First-principles data

## Sc-Rh-Sn-Al compound ScRhSnAl4 (space group P4/mmm), -1% biaxial strain in the (100) plane
SevenNet-l3i5 (machine-learned potential) results
volume: 18 Å³/atom

## cesium molybdenum bromide (CsMoBr6) (space group R-3m)
DFT (PBEsol) results
volume: 33 Å³/atom

## cobalt palladium silicide (Co2PdSi2) (space group P4/mbm), -2.4% biaxial strain in the (100) plane
DFT (r2SCAN) results
volume: 11 Å³/atom

## Y4AuZn (space group P4/mmm), +2.4% biaxial strain in the (001) plane
MACE-MPA-0 (machine-learned potential) results
volume: 27 Å³/atom